First-principles data

With HSE06, we obtain for Al2ZnW in I-4m2 (remark: without LO-TO splitting) a top optical phonon of 359 cm-1.